First-principles data

compound & symmetry & functional & remark & onset of direct absorption at 1 per μm [eV] & computed onset above band gap [eV] & onset of direct absorption at 10 per μm [eV] & direct absorption at 589 nm [per μm] & efficiency of an ideal solar cell 0.5 μm thick by direct absorption [%] \\
\hline
trigonal LiBaLaBr$_6$ & No. 163 & r2SCAN+rVV10 shifted to the HSE06 gap & - & 5.66 & 0.09 & 5.76 & 0.00 & 0.0 \\
monoclinic Cs$_2$Na$_3$H$_5$ & No. 12 & r2SCAN shifted to the HSE06 gap & - & 4.46 & 0.31 & 4.64 & 0.00 & 0.0 \\
triclinic C$_{12}$H$_{16}$Cl$_2$N$_2$O & No. 2 & r2SCAN+rVV10 shifted to the HSE06 gap & - & 3.48 & 0.12 & 4.58 & 0.00 & 1.2 \\
Eu3SbO7 & Cmcm & r2SCAN shifted to the HSE06 gap & - & 3.03 & 0.20 & 3.19 & 0.00 & 4.4 \\
CaCr2F12 & P-1 & r2SCAN+U+rVV10 shifted to the HSE06 gap & - & 2.89 & 0.08 & 4.63 & 0.00 & 3.9 \\
orthorhombic NaCrU$_2$O$_8$ & No. 65 & r2SCAN+U shifted to the HSE06 gap & - & 3.21 & 0.17 & 3.98 & 0.00 & 2.5 \\
RbLiNpS3 & Cmcm & r2SCAN+rVV10 shifted to the HSE06 gap & - & 2.82 & 0.11 & 3.86 & 0.00 & 6.2 \\
orthorhombic Ra$_2$PtH$_6$ & No. 64 & r2SCAN shifted to the HSE06 gap & - & 3.02 & 0.04 & 3.10 & 0.00 & 4.2 \\
triclinic C$_{11}$H$_{15}$ClN$_4$O & No. 2 & r2SCAN+rVV10 shifted to the HSE06 gap & - & 4.05 & 0.01 & 4.08 & 0.00 & 0.0 \\
monoclinic Na$_3$Sc$_2$IrO$_6$ & No. 12 & r2SCAN shifted to the HSE06 gap & - & 4.32 & 0.17 & 4.44 & 0.00 & 0.0 \\
monoclinic KDy$_2$Cl$_7$ & No. 14 & r2SCAN+rVV10 shifted to the HSE06 gap & 4f levels left out & 6.00 & 0.15 & 6.49 & 0.00 & 0.0 \\
Pr(HF)(BF4)2F & P21/m & r2SCAN shifted to the HSE06 gap & 4f levels left out & 10.17 & 0.18 & 10.50 & 0.00 & 0.0 \\
RaCr2(P2O7)2 & P-1 & r2SCAN+U shifted to the HSE06 gap & - & 5.21 & 0.03 & 6.38 & 0.00 & 0.0 \\
monoclinic Ag$_2$PdF$_5$ & No. 15 & r2SCAN shifted to the HSE06 gap & - & 2.92 & 0.19 & 2.97 & 0.00 & 5.9 \\
monoclinic K$_2$(H$_3$PO$_4$)(SeO$_4$) & No. 7 & r2SCAN shifted to the HSE06 gap & - & 6.93 & 0.53 & 7.58 & 0.00 & 0.0 \\
tetragonal Cs$_3$VOF$_5$ & No. 107 & r2SCAN+U shifted to the HSE06 gap & - & 6.52 & 2.39 & 6.58 & 0.00 & 0.0 \\
tetragonal NaPbBrF$_2$ & No. 99 & r2SCAN shifted to the HSE06 gap & - & 4.89 & 0.52 & 5.31 & 0.00 & 0.0 \\
monoclinic RaCm$_2$F$_8$ & No. 12 & r2SCAN shifted to the HSE06 gap & - & 7.17 & 0.19 & 7.47 & 0.00 & 0.0 \\
RbLaHgS3 & Cmcm & r2SCAN+rVV10 shifted to the HSE06 gap & - & 2.87 & 0.08 & 3.70 & 0.00 & 6.1 \\
tetragonal Sr$_2$ScSbO$_6$ & No. 87 & r2SCAN shifted to the HSE06 gap & - & 6.54 & 0.89 & 6.70 & 0.00 & 0.0 \\
orthorhombic InBF$_4$ & No. 31 & r2SCAN shifted to the HSE06 gap & - & 5.40 & 0.04 & 5.51 & 0.00 & 0.0 \\
monoclinic MgZn$_2$(AsO$_4$)$_2$ & No. 14 & r2SCAN shifted to the HSE06 gap & - & 5.38 & 0.48 & 6.02 & 0.00 & 0.0 \\
C10H8Br2N2Zn & P-1 & r2SCAN+rVV10 shifted to the HSE06 gap & - & 3.70 & 0.08 & 3.84 & 0.00 & 0.6 \\
monoclinic Cs$_5$Ga$_3$Se$_7$ & No. 12 & r2SCAN+rVV10 shifted to the HSE06 gap & - & 3.60 & 0.34 & 4.15 & 0.00 & 1.0 \\
tetragonal Na$_{10}$O$_3$Cl$_4$ & No. 139 & r2SCAN shifted to the HSE06 gap & - & 3.60 & 0.03 & 5.46 & 0.00 & 0.9 \\
tetragonal Mg$_2$B$_{24}$C & No. 118 & r2SCAN shifted to the HSE06 gap & - & 3.56 & 0.18 & 4.29 & 0.00 & 1.1 \\
trigonal RbCeNiF$_6$ & No. 163 & r2SCAN+U shifted to the HSE06 gap & - & 5.82 & 1.53 & 6.57 & 0.00 & 0.0 \\
rhombohedral Cs$_3$Tl$_3$SrBr$_8$ & No. 166 & r2SCAN+rVV10 shifted to the HSE06 gap & - & 4.68 & 0.28 & 5.16 & 0.00 & 0.0 \\
monoclinic Ba$_2$Bi$_2$Si$_4$O$_{13}$ & No. 15 & r2SCAN shifted to the HSE06 gap & - & 5.33 & 0.10 & 5.44 & 0.00 & 0.0 \\
Li2BaSiO4 & P63cm & r2SCAN shifted to the HSE06 gap & - & 7.18 & 0.87 & 7.41 & 0.00 & 0.0 \\
orthorhombic C$_4$H$_{11}$NO$_4$ & No. 29 & r2SCAN+rVV10 shifted to the HSE06 gap & - & 6.82 & 0.12 & 7.22 & 0.00 & 0.0 \\
orthorhombic YOF & No. 62 & r2SCAN shifted to the HSE06 gap & - & 6.97 & 0.32 & 7.30 & 0.00 & 0.0 \\